DFT results

Within r²SCAN+rVV10 on rescaled PBEsol geometries, the crystal surface cut parallel to the (5 5 -1) plane of Ir [Fm-3m] (unreconstructed (110) vicinal) (remark: not checked against measurements) is found to have a WF of 5.09 eV.

Within LDA on rescaled PBEsol geometries, CoSi2 (597) (fluorite-type, no reconstruction, stepped surface with (111) terraces ending in a full Si-Co-Si layer, edge termination ranked most stable by PBEsol at the midpoint of the chemical potential range, minimum coordination number 5 (on Si), 1 extra Si atom per period with respect to the crystal and its terraces) (remark: not checked against measurements) is found to have a WF of 5.16 eV.

Within PBEsol, the (901) surface of W [Im-3m] (unreconstructed, vicinal to (100)) (remark: not checked against measurements) is found to have a WF of 4.18 eV. In experiments on W (Im-3m), the work function is 4.5 eV (approximate).

(001) cleavage through a layer of substitutional S on Si sites in MoSi2 [I4/mmm] (C11b structure, 2.44 S per nm² or 1 per 4 primitive cells of the plane, charge-neutral cell, cleaved between atomic planes 1.33 Å apart, Si-terminated on both sides, S at the relaxed surface after cleavage) was studied in r2SCAN, where its WF (of the face with S) equals 4.63 eV.

the pseudomorphic Cu_2ML/Pt(111) surface was studied in r²SCAN+rVV10 (remark: the slab's magnetism may be an artefact; the added element's arrangement is assumed), where its WF equals 4.47 eV.

Within RPBE on rescaled PBEsol geometries, TiN (375) [Fm-3m] (unreconstructed vicinal of Ti-terminated (111), edge termination second lowest in energy in PBEsol at midpoint chemical potentials, minimum coordination 2 (on Ti), no excess or deficit relative to crystal and terraces) (remark: not checked against measurements) is found to have a WF of 3.58 eV. As measured, TiN (Fm-3m) has a work function of 3.74 eV (approximate value).

Within LDA on rescaled PBEsol geometries, Rh (430) [Fm-3m] (unreconstructed (110) vicinal) (remark: not checked against measurements) is found to have a WF of 4.94 eV. In the lab, Rh (fcc, Fm-3m) shows a work function of 4.8 eV (photoelectric).

Cleavage through a sheet of interstitial N in the (100) plane of Cu [Fm-3m] (3.92 N per nm² or 1 per 4 primitive cells of the plane, neutral cell, cut between atomic planes 1.79 Å apart, with N on the relaxed surface after cleaving) was studied in r2SCAN, where its WF (of the face with N) equals 4.92 eV.